Computed values

We ran r2SCAN on MgCd$_{2}$S$_{3}$ (Cmc2$_{1}$) and found that its modulus of rigidity (G) is 18 GPa and its Young's modulus of elasticity is 49 GPa.

When ScCu3Al2 (P-3m1) is calculated with r2SCAN, the modulus of rigidity (G) is 53 GPa and the Young's modulus of elasticity is 137 GPa.